## Ga2SiTe (I-42d)
PET-OMat-S+D3(BJ) (machine-learned potential) results
cell volume per atom: 26 Å^3/atom

## tetragonal Ca4Al2N (110) (No. 141), 6.8 Å film
DFT-PBEsol results
calculated E_gap: 0.0 eV

## orthorhombic MgCd2Cu (No. 69)
DFT-PBEsol results
cell volume per atom: 17 Å^3/atom

## tetragonal WPt6Cu (No. 123), Co_Pt defect (next to 4 Cu and 8 Pt), 1 in 24
DFT-r2SCAN results
remark: doubtful
energy of substitution: 0.3 eV

## tetragonal NbNi2Si2 (No. 139)
DFT-r2SCAN results
a-axis lattice constant: 3.587 angstrom
lattice parameter c: 9.919 angstrom

## rhombohedral NaLi2WO3F3 (No. 146)
PET-MAD-S 1.6 (machine-learned potential) results
G_Hill: 33.97 GPa
modulus of elasticity (Hill average): 85.07 GPa
elastic constant C11: 108.3 GPa
elastic constant C12: 34.84 GPa
elastic constant C13: 30.16 GPa
elastic constant C33: 107.7 GPa

## trigonal Nb2W2S5Te3 (No. 156)
rVV10 results
near-Fermi-level density of states (DOS, window half-width ≈ 0.4 eV): 0.511 states/eV per atom

## tetragonal Mg3WRh4 (100) (No. 139), 6.5 Å film
DFT-PBEsol results
work function: 4.4 eV

## rhombohedral Sc4Pd2Al (0001) (No. 166), 22.0 Å film
MS-B86bl results
remark: doubtful: the cell isn't fully relaxed
surface energy: 0.9 J/m2

## tetragonal PH4I (No. 129), atomically thin sheet, 3 layers
r2SCAN+D3(BJ) results
calculated E_gap: 3.6 eV

## orthorhombic CaMg2Rh (010) (No. 62), 7.8 Å film
r2SCAN+SOC results
work function: 3.2 eV

## cubic Y2C (001) (No. 227), 5.1 Å film
DFT-r2SCAN results
avg. NN distance r_NN: 2.364 angstrom
film thickness (nucleus to nucleus): 2.597 angstrom
minimum nearest-neighbour distance: 2.339 angstrom

## Cd4Al3GaBi4Te4 (R3m)
DFT-PBEsol results
cell volume per atom: 33 Å^3/atom

## trigonal Mg2LaAs2 (No. 164)
DFT-PBEsol results
remark: without LO-TO splitting
top zone-centre optical mode: 274 cm^-1

## hexagonal TbH3O3 (P63/m), (0001) surface, 8.8 Å film
DFT-PBEsol results
film thickness (nucleus to nucleus): 8.401 angstrom
minimum nearest-neighbour distance: 0.973 angstrom

## tetragonal ZrIn2Al (100) (No. 139), 4.1 Å film
SCAN+rVV10 results
work function: 4.1 eV